Calculated properties

Crystal  Symmetry  Functional  Tuned amount of Fock exchange in the short range [%]  Spatial spread of the Wannier orbital on which the hybrid functional is tuned [Å²]
YCuSe2  No. 156  an optimally tuned hybrid (PBE-based)  33.9  2.60
Li12Cu10Te11  No. 1  an optimally tuned hybrid (PBE-based)  35.3  3.00
ordered MgHf0.25Ti0.75N2  No. 166  an optimally tuned hybrid (PBE-based)  16.9  1.73
TiSn2O6  No. 35  an optimally tuned hybrid (PBE-based)  26.2  0.86
Cs6Rb3Al3H4F14  No. 71  an optimally tuned hybrid (PBE-based)  44.6  5.50
Mg3GeTe  No. 166  an optimally tuned hybrid (PBE-based)  24.4  4.20
CdAlSbSe  R3m  an optimally tuned hybrid (PBE-based)  29.9  3.84
ZnIn2SiAs4  No. 82  an optimally tuned hybrid (PBE-based)  25.8  3.61
GaAlTe2  Cm  an optimally tuned hybrid (PBE-based)  28.8  3.49
MgBe3Po2Te2  No. 25  an optimally tuned hybrid (PBE-based)  42.0  3.11
half-Heusler TaIrSn  -  an optimally tuned hybrid (PBE-based)  13.8  5.50
Al32AsP31  Pm  an optimally tuned hybrid (PBE-based)  31.5  2.82
HfTeO5  No. 2  an optimally tuned hybrid (PBE-based)  26.9  0.94
K2ZrO2(O2)  No. 63  an optimally tuned hybrid (PBE-based)  25.8  1.22
Bi3InS6  P21/m  an optimally tuned hybrid (PBE-based)  17.4  3.53
Ga8Sb3Se8  No. 147  an optimally tuned hybrid (PBE-based)  25.5  2.69
Mg2Ga3S6  P1  an optimally tuned hybrid (PBE-based)  35.8  1.91
SrCaTeSe  R3m  an optimally tuned hybrid (PBE-based)  40.2  3.02
B4AsP3  No. 121  an optimally tuned hybrid (PBE-based)  22.3  2.73
Ca2CuAlO3S  P4/nmm  an optimally tuned hybrid (PBE-based)  25.8  2.08
KSnP  R3m  an optimally tuned hybrid (PBE-based)  19.3  5.68
LaCuTe2  P21/c  an optimally tuned hybrid (PBE-based)  29.1  3.70
HgAl2S4  P-42c  an optimally tuned hybrid (PBE-based)  34.0  1.91
Bi2O3  No. 86  an optimally tuned hybrid (PBE-based)  18.4  1.44
Na2ZnH2Te  Pmmn  an optimally tuned hybrid (PBE-based)  40.2  3.00
ordered AgHg2CdInTe0.5S4.5  No. 5  an optimally tuned hybrid (PBE-based)  31.3  2.56
half-Heusler LiMgSb  No. 216  an optimally tuned hybrid (PBE-based)  31.8  3.79
ordered ZnTe0.5S0.5  No. 122  an optimally tuned hybrid (PBE-based)  33.7  3.60
Cu3AsS4  I-42m  an optimally tuned hybrid (PBE-based)  24.7  3.06
Na3TlLa4Se8  No. 166  an optimally tuned hybrid (PBE-based)  34.4  4.03
needle-like SrHfSe3  No. 62  an optimally tuned hybrid (PBE-based)  31.1  2.81
La3NbO7  Pnma  an optimally tuned hybrid (PBE-based)  24.7  1.57